* PtNi3 in R-3m: GGA-PBEsol compression modulus 238 GPa
* TeO3 in P6322, No. 182, point defect V_Te^{0}, O-rich limit, 48-atom supercell: DFT-LDA (remark: doubtful: it includes the strain energy of another functional's geometry) ΔE_f 8.83 eV
* Al2Ga2InSb5 in Cm, No. 8, (010)-oriented surface, 8.8 Å thick layer: HISS (remark: doubtful: it includes the strain energy of another functional's geometry) specific surface energy 0.60 J/m2
* Nb2Co2GaSb in I-42d, (110) surface, 4.1 Å film: r²SCAN nearest-neighbor distance averaged over all atoms 2.330 Å, film thickness measured between the outermost atomic centers 2.780 Å, separation of the closest pair of atoms 2.224 Å